Crystal & Space group & Method & Result \\
\hline
HfTiSi & P4/nmm & DFT-LDA & ΔE_f -0.79 eV per atom \\
Sc2AgSn & Fm-3m & vdW-DF-cx & bulk modulus 88 GPa \\